DFT results

Formula & Symmetry & System & Functional & Result \\
\hline
Co2PtAl4 & Cm & on the lattice of Co2NiAl4 & r2SCAN & average nearest-neighbour interatomic distance 2.415 Å; mean Pt-site bond distance (CN = 14) 2.695 Å \\
ordered Si₀.₅Sn₀.₅ & R3m, #160 & +5.4% shear, axes [11̄00] and [112̄0] & PBEsol & average nearest-neighbour interatomic distance 2.515 Å; shortest bond length from Si to its first coordination sphere 2.349 Å; first-shell Si bond distance (max.) 2.609 Å \\
ordered Ta₀.₅Nb₀.₅N & Ama2, #40 & biaxially strained by +1.6% in the (100) plane, cell otherwise fixed & PBE & average nearest-neighbour interatomic distance 2.249 Å; shortest bond length from Ta to its first coordination sphere 2.243 Å; first-shell Ta bond distance (max.) 2.265 Å \\
CdB₄Ge & Pmmm, #47 & in the unit cell of CdB₄Si & r2SCAN & average nearest-neighbour interatomic distance 2.036 Å; mean Ge-site bond distance (CN = 12) 2.566 Å \\
Zr₂Pt₃S₂Se₈ & P3̄m1, #164 & uniaxial [112̄0] strain of +3.6%, laterally clamped & PBE+D3(BJ) & average nearest-neighbour interatomic distance 2.552 Å; shortest bond length from Pt to its first coordination sphere 2.510 Å; first-shell Pt bond distance (max.) 2.541 Å \\
B2 AlRh & - & in the unit cell of FeRh & PBEsol & average nearest-neighbour interatomic distance 2.576 Å; mean Al-site bond distance (CN = 8) 2.576 Å \\
GaBAsSb & Pmm2 & +3% uniaxial strain along [100], other dimensions held & PBE & average nearest-neighbour interatomic distance 2.339 Å; shortest bond length from As to its first coordination sphere 2.281 Å; first-shell As bond distance (max.) 2.460 Å \\
InAlO3 & R32 & -2.25% biaxial strain in the (11-20) plane, other dimensions held & PBE & average nearest-neighbour interatomic distance 1.954 Å; shortest bond length from Al to its first coordination sphere 1.896 Å; first-shell Al bond distance (max.) 1.976 Å \\
defect chalcopyrite zinc indium selenide & - & biaxially strained by +2% in the (001) plane, cell otherwise fixed & PBE & average nearest-neighbour interatomic distance 2.560 Å; shortest bond length from In to its first coordination sphere 2.648 Å; first-shell In bond distance (max.) 2.656 Å \\
La₂Ge & P6₃/mmc, #194 & in the unit cell of Ca₂Ge & PBEsol & average nearest-neighbour interatomic distance 3.081 Å; average La-site bond length (first coordination sphere) 3.320 Å \\
YGaAlN3 & P3m1 & on the lattice of YScAlN3 & PBE & average nearest-neighbour interatomic distance 2.215 Å; mean Ga-site bond distance (CN = 6) 2.236 Å \\
Ba₂HfTaO₆ & P4/mmm, #123 & uniaxial [001] strain of -3.6%, laterally clamped & PBE & average nearest-neighbour interatomic distance 2.210 Å; shortest bond length from Ta to its first coordination sphere 1.975 Å; first-shell Ta bond distance (max.) 2.084 Å \\
NiAl (nickel monoaluminide) & R3̄m, #166 & in the unit cell of NiPt & LDA & average nearest-neighbour interatomic distance 2.580 Å; mean Al-site bond distance (CN = 12) 2.623 Å \\
NiCu₃ & R3̄m, #166 & biaxially strained by +1% in the (0001) plane, cell otherwise fixed & PBE & average nearest-neighbour interatomic distance 2.536 Å; shortest bond length from Cu to its first coordination sphere 2.528 Å; first-shell Cu bond distance (max.) 2.577 Å \\
cubic boron arsenide & - & +2.25% shear, axes [110] and [001] & PBEsol & average nearest-neighbour interatomic distance 2.055 Å; shortest bond length from B to its first coordination sphere 2.055 Å; first-shell B bond distance (max.) 2.083 Å \\
Mn₆ZnGeC₂ & P4/mmm, #123 & uniaxial [001] strain of +1.5%, laterally clamped & LDA & average nearest-neighbour interatomic distance 2.020 Å; shortest bond length from Zn to its first coordination sphere 2.632 Å; first-shell Zn bond distance (max.) 2.712 Å \\
Na₂PbO₂ (sodium plumbite) & C2/c, #15 & in the unit cell of Ag₂PbO₂ & PBE & average nearest-neighbour interatomic distance 2.134 Å; mean Na-site bond distance (CN = 2) 2.127 Å \\
Ba₂SrZr₃O₉ & Amm2, #38 & in the unit cell of Ba₂SrTi₃O₉ & PBEsol & average nearest-neighbour interatomic distance 2.127 Å; mean Zr-site bond distance (CN = 6) 1.985 Å \\
δ-WN & P-6m2 & +1.6% biaxial strain in the (0001) plane, other dimensions held & PBEsol & average nearest-neighbour interatomic distance 2.205 Å; shortest bond length from W to its first coordination sphere 2.205 Å; first-shell W bond distance (max.) 2.205 Å \\
Sr₂TiSnO₆ & P4/m, #83 & in the unit cell of Sr₂HfSnO₆ & PBE & average nearest-neighbour interatomic distance 2.172 Å; mean Ti-site bond distance (CN = 6) 2.029 Å \\
La₂ZnVO₆ & P4/mmm, #123 & in the unit cell of Nd₂ZnVO₆ & PBEsol & average nearest-neighbour interatomic distance 2.039 Å; mean La-site bond distance (CN = 12) 2.725 Å \\
Ag₂SiO₃ (silver metasilicate) & P2₁/m, #11 & in the unit cell of Ag₂CO₃ & PBEsol & average nearest-neighbour interatomic distance 1.803 Å; mean Si-site bond distance (CN = 3) 1.650 Å \\
PtP2SnSe6 & C2 & +1% uniaxial strain along [001], other dimensions held & rev-vdW-DF2 & average nearest-neighbour interatomic distance 2.306 Å; shortest bond length from Sn to its first coordination sphere 2.856 Å; first-shell Sn bond distance (max.) 3.273 Å \\
GaAl3As4 & Pm & +1.5% shear strain between [001] and [100] & PBE & average nearest-neighbour interatomic distance 2.478 Å; shortest bond length from As to its first coordination sphere 2.475 Å; first-shell As bond distance (max.) 2.498 Å \\
Ta₃W₂Al₅ & P4/mmm, #123 & in the unit cell of Ta₃W₂Ru₅ & PBEsol & average nearest-neighbour interatomic distance 2.707 Å; mean Al-site bond distance (CN = 12) 2.787 Å \\
ordered Cd₀.₅Hg₀.₅Te & P3m1, #156 & +1.8% shear, axes [112̄0] and [11̄00] & PBE & average nearest-neighbour interatomic distance 2.871 Å; shortest bond length from Hg to its first coordination sphere 2.873 Å; first-shell Hg bond distance (max.) 2.888 Å \\
Fe4Pt5Ni7 & P-4m2 & +4.5% shear strain between [100] and [001] & PBEsol & average nearest-neighbour interatomic distance 2.512 Å; shortest bond length from Ni to its first coordination sphere 2.490 Å; first-shell Ni bond distance (max.) 2.760 Å \\
BaNiO3-type barium titanium sulfide & - & uniaxial [11̄00] strain of +1%, laterally clamped & PBE & average nearest-neighbour interatomic distance 2.631 Å; shortest bond length from S to its first coordination sphere 2.436 Å; first-shell S bond distance (max.) 2.440 Å \\
CdGeN₂ (cadmium germanium nitride) & R3m, #160 & in the unit cell of CdSiN₂ & PBE & average nearest-neighbour interatomic distance 1.890 Å; average Ge-site bond length (first coordination sphere) 1.732 Å \\
CuGaO2 & Cmc21 & +4.5% biaxial strain in the (010) plane, other dimensions held & rev-vdW-DF2 & average nearest-neighbour interatomic distance 1.939 Å; shortest bond length from O to its first coordination sphere 1.877 Å; first-shell O bond distance (max.) 2.361 Å \\
NaCl-type potassium fluoride & - & in the unit cell of TlF & PBEsol & average nearest-neighbour interatomic distance 2.759 Å; mean K-site bond distance (CN = 6) 2.759 Å \\
Co3PdMn2 & P3m1 & +6.75% shear strain between [0001] and [11-20] & PBEsol & average nearest-neighbour interatomic distance 2.385 Å; shortest bond length from Pd to its first coordination sphere 2.515 Å; first-shell Pd bond distance (max.) 2.727 Å \\